We ran rev-vdW-DF2 on SnGeCSi9 (Cm) (remark: doubtful: it includes the strain energy of another functional's geometry) and found that its mixing enthalpy with respect to Cm SnGe2Si9 and Cm SnC2Si9 is 3.874 meV atom⁻¹.